compound & symmetry & theory & remark & result \\
\hline
Rh4As4Se3S & Cm & LDA & doubtful: it includes the strain energy of another functional's geometry & heat of formation -0.61 eV per atom \\
MnPd2In & Fm-3m & PBEsol & - & V/N 15.7 Å^3/atom \\